[HSE06 + spin-orbit coupling] interface of Ge with Hg0.0625Zn0.75Cd0.1875S0.25Se0.75 on Ge(110) (remark: this method failed a lab check: barrier for electrons): CBO (Hg0.0625Zn0.75Cd0.1875S0.25Se0.75 relative to Ge) = -0.210 eV
[a dielectric-dependent hybrid + spin-orbit coupling] interface of β-Ga1.5Al0.5O3 with β-In0.25Al0.75GaO3 on β-Ga1.5Al0.5O3(010): CBO (β-In0.25Al0.75GaO3 relative to β-Ga1.5Al0.5O3) = 0.024 eV, calculated band gap E_g of β-Ga1.5Al0.5O3 = 5.583 eV, calculated band gap E_g of β-In0.25Al0.75GaO3 = 5.611 eV
[HSE06 + spin-orbit coupling] In0.8125Al0.1875P/In0.875Ga0.125As0.6875P0.3125 on InP(110): CBO (In0.875Ga0.125As0.6875P0.3125 relative to In0.8125Al0.1875P) = -0.442 eV, VBO (In0.8125Al0.1875P relative to In0.875Ga0.125As0.6875P0.3125) = -0.479 eV, calculated band gap E_g of In0.8125Al0.1875P = 1.614 eV, calculated band gap E_g of In0.875Ga0.125As0.6875P0.3125 = 0.693 eV
[HSE06 + spin-orbit coupling] Si0.875Ge0.125/Ge on Si(001): CBO (Ge relative to Si0.875Ge0.125) = 0.361 eV, VBO (Si0.875Ge0.125 relative to Ge) = -0.928 eV, calculated band gap E_g of Si0.875Ge0.125 = 1.022 eV, calculated band gap E_g of Ge = 0.455 eV